With RPBE on r2SCAN+rVV10 geometries, we obtain for one Sn atom on a free-standing 1H-MoSe$_2$ monolayer with a top-bottom Se vacancy pair at the closest possible separation (remark: not checked against measurements) a permeation barrier across the sheet, referenced to the landing site of 2.73 eV. Calculations on Al adatom on free-standing O-doped 1H-MoSe$_2$ monolayer (one upper-face Se replaced by O) with r2SCAN+rVV10 (remark: not checked against measurements) yield a top-to-bottom penetration barrier (E$_b$) from the as-landed adsorbed state of 2.88 eV and a crossing barrier from the lower face to the upper face, with the landed adatom as initial state of 1.97 eV. With RPBE on r2SCAN+rVV10 geometries, we obtain for one Ca atom on free-standing pristine monolayer 1T-PtS2 (remark: not checked against measurements) a permeation barrier across the sheet, referenced to the landing site of 2.95 eV and a permeation barrier across the sheet, referenced to the lowest-energy site of 3.16 eV. With HSE06+rVV10 on r2SCAN+rVV10 geometries, we obtain for a single Cr atom on unsupported monolayer hexagonal BN with one B vacancy at 2% equibiaxial tensile strain (remark: not checked against measurements) a permeation barrier across the sheet, referenced to the landing site of 1.12 eV. With r2SCAN+rVV10, we obtain for Na single atom on suspended monolayer h-BN containing a four-atom vacancy cluster (B + 3 nearest neighbours) (remark: not checked against measurements) a permeation barrier across the sheet, referenced to the landing site of 0.48 eV. Calculations on single Al atom on freestanding 1T-SnS$_2$ monolayer with two S vacancies at nearest sites on opposite faces with r2SCAN+rVV10 (remark: not checked against measurements; a trap on the path costs more to leave) yield a permeation barrier across the sheet, referenced to the landing site of 1.54 eV. With RPBE on r2SCAN+rVV10 geometries, we obtain for one Fe atom on free-standing monolayer 1T-SnS2 with one S vacancy in the upper face (remark: not checked against measurements) a top-to-bottom penetration barrier (E$_b$) from the as-landed adsorbed state of 0.68 eV, a crossing barrier from the lower face to the upper face, with the landed adatom as initial state of 1.57 eV and a permeation barrier across the sheet, referenced to the lowest-energy site of 1.90 eV. With RPBE on r2SCAN+rVV10 geometries, we obtain for single Ni adatom on a free-standing pristine 1T-HfS$_2$ monolayer (remark: not checked against measurements) a permeation barrier across the sheet, referenced to the landing site of 2.50 eV. With r2SCAN+rVV10, we obtain for single Ni atom on suspended single-layer 1H-MoSe$_2$ with one V_Se in the top face (remark: not checked against measurements) a top-to-bottom penetration barrier (E$_b$) from the as-landed adsorbed state of 2.58 eV and a crossing barrier from the lower face to the upper face, with the landed adatom as initial state of 1.14 eV. Calculations on one nitrogen atom on suspended defect-free monolayer 1H-WS$_2$ with r2SCAN+rVV10 (remark: r2SCAN+rVV10 missed the one such barrier measured; bonds of the sheet break open; a trap on the path costs more to leave; the atom probably desorbs more easily than it passes) yield an activation energy for crossing the sheet from the site where it lands of 1.43 eV. With RPBE on r2SCAN+rVV10 geometries, we obtain for one Ni atom on free-standing monolayer h-BN with a four-atom hole (one N and its three neighbours) (remark: not checked against measurements; leaving the opening costs more) a permeation barrier across the sheet, referenced to the landing site of 0.09 eV. With HSE06+rVV10 on r2SCAN+rVV10 geometries, we obtain for Cd adatom on freestanding h-BN (monolayer) with a four-atom pore, made by removing one N and its three neighbours, with each of the 6 rim atoms capped by a single H (remark: not checked against measurements) a permeation barrier across the sheet, referenced to the landing site of 2.34 eV.